| Formula | Symmetry | Theory | ε∞ | Optical refractive index | Birefringence | sub-gap reflectivity R | Electronic polarizability [Å³ per formula unit] |
|---|---|---|---|---|---|---|---|
| C2H10CeCl3O3 | No. 2 | HSE06 hybrid DFT | 2.65 | 1.63 | 0.095 | 0.057 | 19.1 |